{"formula": "ordered Hf₀.₅Zr₀.₅O₂", "sg": "#7", "case": "nitrogen at the oxygen position, O site, 2 Hf + 2 Zr neighbours at a mean 2.19 Å, net moment 1 μB at charge +4 and 0 μB at charge +3", "xc": "r²SCAN", "remark": "it has rearranged away from the named sites; one charge is never the lowest (negative U)", "configuration-coordinate difference ΔQ between the q = +4 and q = +3 equilibrium geometries [amu^½ Å]": 2.89, "maximum atomic displacement between charge states +4 and +3 [Å]": 0.15}
{"formula": "4H-SiC", "case": "carbon vacancy adjacent to sulfur at the carbon position, C_h–C_k site pair, M(q = +3) = 1 μ_B, M(q = +2) = 0 μ_B", "xc": "HSE06", "remark": "the pair isn't bound at some charges", "configuration-coordinate difference ΔQ between the q = +3 and q = +2 equilibrium geometries [amu^½ Å]": 1.51, "maximum atomic displacement between charge states +3 and +2 [Å]": 0.15}
{"formula": "α-quartz GeO₂", "case": "boron at the germanium position, total magnetic moment 2 μB for q = +1 and 1 μB for q = 0, metastable configuration at q = +1", "xc": "HSE06", "remark": "the same atoms are lower as another defect", "configuration-coordinate difference ΔQ between the q = +1 and q = 0 equilibrium geometries [amu^½ Å]": 2.67, "maximum atomic displacement between charge states +1 and 0 [Å]": 0.18}
{"formula": "zincblende ZnSe", "case": "lead at the zinc position, M_tot = 0 μ_B at q = +2, M_tot = 1 μ_B at q = +1", "xc": "HISS", "configuration-coordinate difference ΔQ between the q = +2 and q = +1 equilibrium geometries [amu^½ Å]": 2.77, "maximum atomic displacement between charge states +2 and +1 [Å]": 0.12}
{"formula": "cubic GaAs", "case": "gold at the gallium position, M_tot = 1 μ_B at q = -1, M_tot = 0 μ_B at q = -2", "xc": "HISS", "configuration-coordinate difference ΔQ between the q = -1 and q = -2 equilibrium geometries [amu^½ Å]": 2.41, "maximum atomic displacement between charge states -1 and -2 [Å]": 0.08}
{"formula": "wurtzite GaN", "case": "nitrogen self-interstitial adjacent to arsenic at the nitrogen position, M_tot = 1 μ_B at q = +2, M_tot = 0 μ_B at q = +1", "xc": "HISS", "remark": "it has rearranged away from the named sites; one charge is never the lowest (negative U); the pair isn't bound at some charges", "configuration-coordinate difference ΔQ between the q = +2 and q = +1 equilibrium geometries [amu^½ Å]": 1.95, "maximum atomic displacement between charge states +2 and +1 [Å]": 0.13}
{"formula": "cubic In₂O₃", "case": "iridium at the indium position, In site, CN = 6 (O), d_avg = 2.18 Å, M = 2 μB (q = +2), 1 μB (q = +1)", "xc": "DD-r²SCAN", "configuration-coordinate difference ΔQ between the q = +2 and q = +1 equilibrium geometries [amu^½ Å]": 1.73, "maximum atomic displacement between charge states +2 and +1 [Å]": 0.14}
{"formula": "diamond cubic Si", "sg": "#227", "case": "nitrogen interstitial defect adjacent to a substitutional arsenic impurity, M_tot = 1 μ_B at q = +1, M_tot = 0 μ_B at q = 0", "xc": "r²SCAN", "remark": "one charge is never the lowest (negative U); one charge would lose its carrier to a band", "configuration-coordinate difference ΔQ between the q = +1 and q = 0 equilibrium geometries [amu^½ Å]": 2.23, "maximum atomic displacement between charge states +1 and 0 [Å]": 0.15}
{"formula": "monoclinic HfO₂", "case": "oxygen vacancy adjacent to calcium at the hafnium position, O sublattice position coordinated by 3 Hf atoms, mean separation 2.08 Å, total spin magnetization 1 μB (charge state -1), 0 μB (charge state -2), metastable state of the -2 defect", "xc": "HISS", "configuration-coordinate difference ΔQ between the q = -1 and q = -2 equilibrium geometries [amu^½ Å]": 2.72, "maximum atomic displacement between charge states -1 and -2 [Å]": 0.14}
{"formula": "wurtzite AlN", "case": "hydrogen interstitial defect adjacent to titanium at the aluminum position, total magnetic moment 1 μB for q = +1 and 0 μB for q = 0, metastable configuration at q = +1", "xc": "HSE06", "remark": "one charge is never the lowest (negative U)", "configuration-coordinate difference ΔQ between the q = +1 and q = 0 equilibrium geometries [amu^½ Å]": 1.28, "maximum atomic displacement between charge states +1 and 0 [Å]": 0.25}
{"formula": "monoclinic Ga₂O₃", "case": "oxygen vacancy adjacent to nitrogen at the oxygen position, 4-fold Ga-coordinated O site (mean distance 2.01 Å) and 3-fold Ga-coordinated O site (mean distance 1.87 Å), total magnetic moment 1 μB for q = +2 and 0 μB for q = +1, metastable configuration for q = +1", "xc": "HISS", "configuration-coordinate difference ΔQ between the q = +2 and q = +1 equilibrium geometries [amu^½ Å]": 2.29, "maximum atomic displacement between charge states +2 and +1 [Å]": 0.19}
{"formula": "interstitial H near the interface of orthorhombic Hf0.5Zr0.5O2(100) on amorphous Al2O3", "case": "6.4 Å into the orthorhombic Hf0.5Zr0.5O2 from interface 1, bonded to 1 O at charge +1, bonded to 1 Hf + 2 Zr at charge -1", "xc": "HSE06", "remark": "one site in one model; this method missed its lab check; includes rebonding", "configuration-coordinate difference ΔQ between the +1 and -1 charge states [amu^½ Å]": 6.4}
{"formula": "α-Al₂O₃", "case": "rhenium at the aluminum position, M_tot = 2 μ_B at q = +2, M_tot = 3 μ_B at q = +1", "xc": "HSE06", "configuration-coordinate difference ΔQ between the q = +2 and q = +1 equilibrium geometries [amu^½ Å]": 1.06, "maximum atomic displacement between charge states +2 and +1 [Å]": 0.11}
{"formula": "zinc-blende SiGe", "sg": "F-43m", "case": "interstitial H next to interstitial O, an ordered alloy, net spin 0 μB at charge +1 and 1 μB at charge 0, in a metastable form at charge +1", "xc": "HSE06", "remark": "one charge is never the lowest (negative U)", "configuration-coordinate difference ΔQ between the q = +1 and q = 0 equilibrium geometries [amu^½ Å]": 4.78, "maximum atomic displacement between charge states +1 and 0 [Å]": 0.46}
{"formula": "alpha-quartz SiO2", "sg": "P3221", "case": "Al on Si's site next to interstitial F, net spin 1 μB at charge -1 and 0 μB at charge -2", "xc": "DD-r²SCAN", "remark": "it has rearranged away from the named sites; the pair isn't bound at some charges", "configuration-coordinate difference ΔQ between the q = -1 and q = -2 equilibrium geometries [amu^½ Å]": 8.14, "maximum atomic displacement between charge states -1 and -2 [Å]": 1.09}
{"formula": "rutile (TiO₂)", "case": "iridium at the titanium position, M_tot = 0 μ_B at q = -1, M_tot = 1 μ_B at q = -2", "xc": "HISS", "remark": "depends on the cell's size", "configuration-coordinate difference ΔQ between the q = -1 and q = -2 equilibrium geometries [amu^½ Å]": 1.42, "maximum atomic displacement between charge states -1 and -2 [Å]": 0.12}
{"formula": "near-interface O dangling bond back-bonded to two Hf for amorphous HfO₂ on monolayer MoS₂", "case": "in the amorphous HfO₂, 1.2 Å away from interface 1", "xc": "HSE06+D3(BJ)", "remark": "one site in one model; a metastable level; this method missed its lab check; includes rebonding", "configuration-coordinate difference ΔQ between the +1 and 0 charge states [amu^½ Å]": 8.8}
{"formula": "CuAu-I ordered InGaAs2", "sg": "P-4m2", "case": "Fe on Ga's site, net spin 5 μB at charge 0 and 4 μB at charge -1", "xc": "HISS", "configuration-coordinate difference ΔQ between the q = 0 and q = -1 equilibrium geometries [amu^½ Å]": 1.42, "maximum atomic displacement between charge states 0 and -1 [Å]": 0.04}
{"formula": "As on Ga's site near the interface of Al2O3 on cation-terminated In0.5Ga0.5As(001)", "case": "0.6 Å into the In0.5Ga0.5As from interface 1, the upper cation-terminated (001) face of In0.5Ga0.5As against Al2O3, at a site bonded to 2 As + 2 O", "xc": "HSE06", "remark": "one site in one model; one charge is only metastable; not converged with the cell's size; this method missed its lab check; includes rebonding", "configuration-coordinate difference ΔQ between the 0 and -2 charge states [amu^½ Å]": 17.1}
{"formula": "wurtzite ZnO", "sg": "#186", "case": "zinc vacancy adjacent to nitrogen at the oxygen position, M_tot = 2 μ_B at q = -1, M_tot = 1 μ_B at q = -2", "xc": "DD-r²SCAN", "remark": "one charge is never the lowest (negative U)", "configuration-coordinate difference ΔQ between the q = -1 and q = -2 equilibrium geometries [amu^½ Å]": 2.73, "maximum atomic displacement between charge states -1 and -2 [Å]": 0.22}
{"formula": "ZrSiO4", "sg": "I41/amd", "case": "vacancy of Si, net spin 1 μB at charge -1 and 0 μB at charge -2, in a metastable form at charge -1", "xc": "r²SCAN", "remark": "one charge is never the lowest (negative U)", "configuration-coordinate difference ΔQ between the q = -1 and q = -2 equilibrium geometries [amu^½ Å]": 3.92, "maximum atomic displacement between charge states -1 and -2 [Å]": 0.32}
{"formula": "wurtzite BeO", "case": "beryllium vacancy, M_tot = 2 μ_B at q = 0, M_tot = 1 μ_B at q = -1", "xc": "HISS", "configuration-coordinate difference ΔQ between the q = 0 and q = -1 equilibrium geometries [amu^½ Å]": 1.01, "maximum atomic displacement between charge states 0 and -1 [Å]": 0.18}
{"formula": "interstitial O near the interface of amorphous HfO2 on amorphous Al2O3", "case": "0.1 Å into the amorphous Al2O3 from interface 2, bonded to 1 Al + 2 Hf + 1 O at charge 0, bonded to 1 Al + 2 Hf at charge -2", "xc": "HSE06", "remark": "one site in one model; a metastable level; not converged with the cell's size; this method missed its lab check; includes rebonding", "configuration-coordinate difference ΔQ between the 0 and -1 charge states [amu^½ Å]": 5.3}
{"formula": "InGaZnO₄", "sg": "#10", "case": "fluorine interstitial defect adjacent to aluminum at the gallium position, cation-ordered cell, M = 1 μB at charge 0, M = 0 μB at charge -1", "xc": "HISS", "configuration-coordinate difference ΔQ between the q = 0 and q = -1 equilibrium geometries [amu^½ Å]": 4.47, "maximum atomic displacement between charge states 0 and -1 [Å]": 0.40}